amorphous indium gallium zinc oxide with an atomic ratio of In:Ga:Zn = 1:3:2, O atom (bonded to 2 In and 1 Zn; 1.90 Å from the defect) at interstitial H (charge +1; as a hydroxyl; nearest metals Zn at 2.5 Å, Zn at 2.5 Å, In at 2.6 Å, In at 2.7 Å and In at 2.8 Å)
functional: r²SCAN
remark: such values missed their lab check; a learned potential made the glass
¹⁷O QCC (C_Q): 3.91 MHz
quadrupolar asymmetry parameter ηQ: 0.83

reaction AlH2(EtCp)* → AlH(EtCp)* + H* on Al-terminated NiAl(100)
functional: RPBE//rev-vdW-DF2
remark: this method puts whole depositions too far uphill; an adsorbate's ring lies on the surface, and has nearly left its metal
ΔE of reaction with adsorbates at infinite separation: -0.07 eV